Simulation summary

With HSE06 on r²SCAN+rVV10 geometries, we obtain for a freestanding ZrO2 membrane with (101) faces and 5 cation layers, derived from the centrosymmetric Pbcn polymorph (clean slab, indexed to a 5.0 × 5.6 × 5.2 Å bulk cell) (remark: not checked against measurements; the Pbcn crystal isn't quite a minimum; it may have no barrier to the lower form; only metastable) a surface energy (mean of both faces) of 1.51 J/m2 and a magnitude of the difference between its faces' vacuum levels of 0.41 eV.
Calculations on a free-standing (100) film of 6 cation layers cut from antipolar orthorhombic (Pbca) Hf0.5Zr0.5O2 (indexed on a 10.0 × 5.2 × 5.1 Å cell, Hf and Zr in alternate planes, at -1.5% biaxial strain, bare) with HSE06 on r²SCAN+rVV10 geometries (remark: not checked against measurements; it may have no barrier to the lower form; only metastable) yield a surface energy (mean of both faces, relative to the equally strained crystal) of 1.90 J/m2, an energy relative to the bulk monoclinic (P21/c) phase without strain of 583.9 meV per cation and a magnitude of the difference between its faces' vacuum levels of 0.40 eV.